Simulation summary

Si(100)-(2×1) with two Cl atoms per dimer, one at each end, surface Si atom (bonded to Cl and 2 Si, and to C of the adsorbate; 1.8 Å below the adsorbate-free surface's top heavy atom) beside reacted benzaldehyde (inserted into a surface Si-Si bond), θ = 0.85 nm⁻²; r2SCAN ΔSCF on r2SCAN+rVV10 geometries (remark: its lab check passed, but had no case like this; other products may be lower); Si 2p3/2 binding energy (referenced to the vacuum level of the adsorbate-free surface, calibrated to one measured line) 105.78 eV; Si 2p3/2 CLS relative to the substrate component 0.85 eV; Si 2p3/2 initial-state shift vs. the substrate line 0.48 eV; Si 2p3/2 XPS shift due to final-state effects, measured from the substrate's own peak 0.37 eV